When N1 Na1 O3 in P4332 is calculated with r²SCAN+rVV10, the density is 1.18 g/cm³, the energy above competing phases is 82 meV/atom and the cohesive energy is 3.86 eV/atom. Measurements on N1 Na1 O3 (R-3c) find a cohesive energy of 1795.4 kJ/mol (enthalpy of atomisation at 298 K). Measurements on N1 Na1 O3 (soda-niter, R-3c) find a density of 2.261 g/cm³. When Br1 Cd1 P1 Zn1 in Pna21 is calculated with r2SCAN, the density is 4.56 g/cm³, the energy above competing phases is 19 meV/atom and the cohesive energy is 2.35 eV/atom. When monoclinic InSe is calculated with r²SCAN+rVV10, the density is 6.04 g/cm³, the energy above competing phases is 14 meV/atom and the cohesive energy is 3.31 eV/atom. As measured, InSe (phase not stated) has a density of 5.55 g/cm³. When Na14Tl in P42/mnm is calculated with r2SCAN, the density is 1.64 g/cm³, the energy above competing phases is 10 meV/atom, the cohesive energy is 1.16 eV/atom and the states at Fermi level is 0.45 per eV per atom. We ran rev-vdW-DF2 on ScTe2 in C2/m and found that its density is 5.30 g/cm³, its energy above competing phases is 99 meV/atom and its states at Fermi level is 0.14 per eV per atom. We ran r²SCAN+D4 on Hg(NO3)2 in P42/nmc and found that its density is 4.09 g/cm³ and its energy above competing phases is 41 meV/atom. In the lab, Hg(NO3)2 (phase not stated) shows a density of 4.3 g/cm³ (298 K). When Mo1 O18 Zr17 in P-62m is calculated with r2SCAN, the density is 6.95 g/cm³, the cohesive energy is 7.05 eV/atom and the states at Fermi level is 0.204 per eV per atom. When Be8 Hg30 Mg1 Se40 Tc1 in P1 is calculated with r²SCAN+rVV10, the density is 7.52 g/cm³, the energy above competing phases is 66 meV/atom, the cohesive energy is 2.49 eV/atom and the states at Fermi level is 0.01 per eV per atom. We ran r2SCAN on Te1 Tl2 in P63/mmc and found that its density is 7.98 g/cm³, its energy above competing phases is 22 meV/atom, its cohesive energy is 2.49 eV/atom and its states at Fermi level is 0.02 per eV per atom. As measured, Te1 Tl2 (C2/c) has a cohesive energy of 2.22 eV per atom (heats of formation). We ran r2SCAN on Mg3 Ru2 in P4/mbm and found that its density is 5.31 g/cm³, its energy above competing phases is 269 meV/atom, its cohesive energy is 3.41 eV/atom and its states at Fermi level is 0.27 per eV per atom. When Al3 Cs1 Cu2 O6 in P21/m is calculated with r2SCAN, the density is 4.32 g/cm³, the energy above competing phases is 83 meV/atom, the cohesive energy is 5.39 eV/atom and the states at Fermi level is 0.20 per eV per atom. We ran r2SCAN on Li3 Nb1 O4 in Pnma and found that its density is 3.19 g/cm³, its energy above competing phases is 27 meV/atom and its cohesive energy is 5.42 eV/atom. When M-type GdTaO4 in C2/c is calculated with r2SCAN, the density is 8.81 g/cm³, the energy above competing phases is 6 meV/atom and the cohesive energy is 7.37 eV/atom. When Cu3Mg16O19 in P1 is calculated with r²SCAN+U, the density is 4.14 g/cm³ and the energy above competing phases is 30 meV/atom. When Hf1 K2 O3 in P63/mcm is calculated with r2SCAN, the density is 5.60 g/cm³, the energy above competing phases is -29 meV/atom and the cohesive energy is 5.50 eV/atom. When O6 Sb1 Ti1 V1 in P-421m is calculated with r²SCAN+U, the density is 5.37 g/cm³ and the energy above competing phases is 10 meV/atom.